[mBJ] ordered Ge1.5Si1.5N4 [R-3m, No. 166]: calculated widest gap in the density of states around EF = 3.180 eV, calculated E_LUMO − E_HOMO = 3.180 eV